Simulation summary

r²SCAN+rVV10 run on CdSe [P3121] finished: B_0 = 18 GPa; vs expt.: CdSe (P63mc): bulk modulus = 55 GPa